Calculated properties

formula; space group; system; theory; result; expt.
InBN₂; P4̄m2; uniaxial strain ε = +1% along [110]; PBE; "unit-cell edge length a 2.955 angstrom; lattice constant c 4.687 angstrom; calculated density 6.236 g cm⁻³; mean NN distance 1.795 angstrom; shortest B nearest-neighbour distance 1.682 angstrom; longest B bond length in the first coordination shell 1.682 angstrom"; -
GaAlO₃; R3c; +0.8% biaxial strain parallel to (0001); PBE; "unit-cell edge length a 4.976 angstrom; lattice constant c 13.28 angstrom; calculated density 5.063 g cm⁻³; mean NN distance 1.910 angstrom; shortest Ga nearest-neighbour distance 1.946 angstrom; longest Ga bond length in the first coordination shell 2.126 angstrom"; -
GeHf₅N₈; I4̄; -0.75% biaxial strain parallel to (001); PBE; "unit-cell edge length a 7.512 angstrom; lattice constant c 7.359 angstrom; calculated density 8.615 g cm⁻³; mean NN distance 1.990 angstrom; shortest Hf nearest-neighbour distance 2.038 angstrom; longest Hf bond length in the first coordination shell 2.104 angstrom"; -
ordered Sn₀.₂₅Ge₀.₇₅; P3m1; uniaxial strain ε = -2.4% along [0001]; PBEsol; "unit-cell edge length a 4.189 angstrom; lattice constant c 13.34 angstrom; calculated density 5.516 g cm⁻³; mean NN distance 2.506 angstrom; shortest Ge nearest-neighbour distance 2.436 angstrom; longest Ge bond length in the first coordination shell 2.626 angstrom"; -
Rb₃Co₂ZnF₉; Cm; -; PBE+U; "unit-cell edge length a 10.41 angstrom; b-axis length 6.002 angstrom; lattice constant c 14.70 angstrom; cell angle beta (conventional cell) 90.00 degrees"; -
InGaAl₂As₂Sb₂; Pm; +2.4% biaxial strain parallel to (001); r2SCAN; "unit-cell edge length a 7.554 angstrom; b-axis length 4.360 angstrom; lattice constant c 7.348 angstrom; calculated density 4.611 g cm⁻³; mean NN distance 2.585 angstrom; shortest Al nearest-neighbour distance 2.491 angstrom"; -
ordered Zr₀.₄Ti₀.₆N; I4/mmm; -1.5% biaxial strain parallel to (001); PBEsol; "unit-cell edge length a 3.045 angstrom; lattice constant c 21.97 angstrom; calculated density 6.456 g cm⁻³; mean NN distance 2.114 angstrom; shortest Zr nearest-neighbour distance 2.153 angstrom; longest Zr bond length in the first coordination shell 2.234 angstrom"; -
AgCuO₄; Imma; uniaxial strain ε = -1% along [010]; PBE; "unit-cell edge length a 5.564 angstrom; b-axis length 6.104 angstrom; lattice constant c 9.447 angstrom; calculated density 4.873 g cm⁻³; mean NN distance 1.951 angstrom; shortest O nearest-neighbour distance 1.885 angstrom"; -
Pb₃C₂Ge; P3m1; -; LDA; "unit-cell edge length a 3.675 angstrom; lattice constant c 22.09 angstrom; calculated density 9.233 g cm⁻³; mean NN distance 2.400 angstrom; shortest Ge nearest-neighbour distance 2.750 angstrom; longest Ge bond length in the first coordination shell 3.340 angstrom"; -
Si2GeO6; C222; +1.6% uniaxial strain along [100]; PBE; "unit-cell edge length a 5.250 angstrom; b-axis length 9.080 angstrom; lattice constant c 5.650 angstrom; calculated density 2.772 g cm⁻³; mean NN distance 1.640 angstrom; shortest Ge nearest-neighbour distance 1.746 angstrom"; -
scandium aluminate; R3̄c; P = 5 GPa; PBEsol; "unit-cell edge length a 5.087 angstrom; lattice constant c 12.29 angstrom; calculated density 4.338 g cm⁻³; mean NN distance 1.896 angstrom; shortest Sc nearest-neighbour distance 2.015 angstrom; longest Sc bond length in the first coordination shell 2.015 angstrom"; ScAlO3 (perovskite, Pnma) at ambient pressure: density 4.28 g/cm³
PtCu₃; C2/m; -; PBEsol; "unit-cell edge length a 8.565 angstrom; b-axis length 2.719 angstrom; lattice constant c 4.377 angstrom; calculated density 12.89 g cm⁻³; mean NN distance 2.545 angstrom; cell angle beta (conventional cell) 102.9 degrees"; -